Ti3Ta2C4 (C2/m) / HSEsol / density of states within about 0.4 eV of the Fermi level 0.258 states/eV per atom
In2GaTe3 (P-3m1), neutral In vacancy, 24-atom cell / PBEsol / density of states within about 0.4 eV of the Fermi level 0.381 states/eV per atom
CaCuBi (P4/nmm) / r2SCAN+SOC / density of states within about 0.4 eV of the Fermi level 0.135 states/eV per atom
TiNb2Mo4Al (R-3m) / HSE06 / density of states within about 0.4 eV of the Fermi level 0.745 states/eV per atom
1T-silicon ditelluride (P-3m1), bromine-for-tellurium substitution, substituted fraction x = 1/18 / LDA / density of states within about 0.4 eV of the Fermi level 0.397 states/eV per atom
Zr3NiCu2Al3 (P31m), silver-for-copper substitution, substituted fraction x = 1/6 / HSE06 / density of states within about 0.4 eV of the Fermi level 0.378 states/eV per atom
Ta2AlC MAX phase (P6_3/mmc), manganese-for-aluminum substitution, 25% Mn-doped / HSE06 / density of states within about 0.4 eV of the Fermi level 0.260 states/eV per atom
Zr6PtPd (Pm-3), Na substituting for Zr, 1 in 24 / r2SCAN / density of states within about 0.4 eV of the Fermi level 1.065 states/eV per atom